Simulation summary

the (110) anatase-type iridium oxide surface (film thickness 5.5 Å) was studied in r2SCAN, where its E_vac − E_CBM equals 5.5 eV.

A 2D sheet of In5GaSe6 was studied in PBE0@PBE (remark: doubtful), where its E_vac − E_CBM equals 3.7 eV.

The (11-20) surface of AlB2P3 (P3m1) (6.8 Å film) was studied in HSEsol, where its E_vac − E_CBM equals 4.5 eV.

Within PBEsol, the (11-20) rhombohedral MgZnSe2 surface (R3m) (film thickness 10.2 Å) is found to have an E_vac − E_CBM of 3.8 eV.